r²SCAN gives BAs (space group F-43m, cubic) (in shear on (001) along [110], other stresses relaxed) a length of the most stretched B–As bond at 17.5% shear strain of 2.226 Å, a length of the most stretched B–As bond at 21% shear strain of 2.273 Å, a length of the most stretched B–As bond at 24.5% shear strain of 2.337 Å, a length of the most stretched B–As bond at 26.2% shear strain of 2.380 Å, a length of the most stretched B–As bond at 26.7% shear strain of 2.396 Å and a length of the most stretched B–As bond at 27.1% shear strain of 2.410 Å.